Calculated properties

ordered Mg0.625Zn0.375O (P-1, no. 2), Al_Zn (site 2 of 2), site fraction 1/6 | MACE-MPA-0 (machine-learned potential) | substitution energy: -1.77 eV
Al3PSb2 (Imm2, no. 44), (100) slab, 6.3 Å thick film | LAK | electron affinity: 4.97 eV
rock salt tin telluride, neutral Li_i, supercell of 32 atoms, under tin-rich conditions | GGA-PBE | formation energy: -0.27 eV
ScZnInO4 (R3m) | GGA-PBEsol | bulk modulus: 156 GPa
ordered Ga0.4Al0.6P0.6As0.4 (R3m, no. 160), (11-20) slab, 4.0 Å thick film | GGA-PBE | surface energy: 0.58 J/m2
TaWMo2P4 (Pmm2, no. 25) | WC | density of states within about 0.4 eV of the Fermi level: 0.379 states/eV per atom
SnMgO2 (Aem2, no. 39), freestanding sheet, 3 ML | HSE06@PBE | computed smallest direct gap: 2.580 eV
LaIrSi3 (I4mm, no. 107) | GGA-PBEsol | density of states within about 0.2 eV of the Fermi level: 0.323 states/eV per atom
LaCu2Si2 (I4/mmm, no. 139), Pd_Cu, x_Pd = 25% | r²SCAN | lattice constant a: 4.182 Å | lattice constant c: 9.943 Å | mean distance from the doped site to its 4 nearest neighbours: 2.465 Å | change in volume per atom: 2.108 %
In6Ga2As7N (Pm, no. 6) | GGA-PBEsol | volume: 24.9 Å³/atom
tungsten ditelluride, neutral V_W in a sheet, supercell of 36 atoms, under tellurium-rich conditions | SevenNet-l3i5 (machine-learned potential) | formation energy: 0.42 eV
Nb3CN2 (P-6m2), (11-20) surface, 4.5 Å film | r2SCAN+D3(BJ) | density of states within about 0.2 eV of the Fermi level: 0.779 states/eV per atom
SiC (P63/mmc), (10-10) surface, 5.0 Å film | GGA-PBEsol | ionization energy: 5.86 eV; vs expt.: SiC (phase not stated): ionisation energy 6.5 eV (approximate value)
ordered Ga0.5Al0.5As (P3m1, no. 156), (11-20) slab, 4.0 Å thick film | HSE06@PBE | computed smallest direct gap: 2.613 eV
ordered BiSbTe2.5Se0.5 (Cm, no. 8), freestanding sheet, 1-layer slab | LDA (remark: doubtful) | ionization energy: 5.45 eV
ZrW2 (I4_1/amd, no. 141), neutral V_W, -2.4% biaxial strain in the (001) plane, 24-atom supercell | LAK | density of states within about 0.4 eV of the Fermi level: 0.652 states/eV per atom
rock salt tin antimonide, (001) slab, 9.3 Å thick film | PET-OMat-S (machine-learned potential) | surface energy: 0.24 J/m2
ZrTiNbN3 (Imm2) | r²SCAN | density of states within about 0.2 eV of the Fermi level: 0.377 states/eV per atom
HfSn2S5Se (Cm), sheet, 2 layers | rev-vdW-DF2 (remark: doubtful) | ionization energy: 6.41 eV
YSc7In4N12 (I4mm, no. 107) | GGA-PBEsol | formation energy: -1.25 eV/atom
Pb3S2Se (P-3m1, no. 164), neutral Pb_Se, 36-site supercell | GGA-PBEsol | computed gap between filled and empty levels: 0.000 eV
Ta3Mo3N4 (P4mm, no. 99), O_N (site 4 of 4), x_O = 25% | r²SCAN | density of states within about 0.4 eV of the Fermi level: 0.309 states/eV per atom
CuAl6 (C2/m, no. 12), neutral Cu_Al (site 3 of 3), 35-site supercell | GGA-PBE | density of states within about 0.4 eV of the Fermi level: 0.392 states/eV per atom
Ni2GaSb (Pmn21), (100) surface, 5.5 Å film | GGA-PBEsol | mean distance to the nearest neighbour: 2.399 Å | distance between the film's outermost nuclei: 4.066 Å | shortest distance between two atoms: 2.355 Å
high-temperature clinoenstatite (magnesium metasilicate), (001) slab, 4.9 Å thick film | GGA-PBEsol | mean distance to the nearest neighbour: 1.698 Å | distance between the film's outermost nuclei: 3.656 Å | shortest distance between two atoms: 1.603 Å
ordered Mg0.5Zn0.5O (Cmmm, no. 65), neutral V_O (site 2 of 2), 32-site supercell, all Δμ = 0 relative to the elemental phases | GGA-PBE (remark: doubtful: it includes the strain energy of another functional's geometry) | formation energy: 4.77 eV
potassium chloride, (110) slab, 11.0 Å thick film | r²SCAN | electron affinity: 0.93 eV; vs expt.: KCl (Fm-3m): electron affinity 0.4 eV
Y2Mn2AlSb (Amm2, no. 38), (010) slab, 7.9 Å thick film | r²SCAN | net magnetic moment: 0.99 μB/atom
ordered CsSn0.5Ge0.5Br1.5Cl1.5 (Pmmm, no. 47) | GGA-PBEsol | volume: 33.1 Å³/atom
Al6P2As3Sb (Cm) | PET-MAD-S 1.6 (machine-learned potential) | transverse speed of sound in a polycrystal: 3.400 km/s | elastic Debye temperature: 394.6 K
Co3NiSi8 (I4/mmm), Ge substituting for Si, 6.25% Ge | GGA-PBEsol | density of states within about 0.4 eV of the Fermi level: 0.258 states/eV per atom
Al2AsSb (R3m), (11-20) surface, 8.4 Å film | r2SCAN+rVV10 (remark: doubtful: it includes the strain energy of another functional's geometry) | surface energy: 0.77 J/m2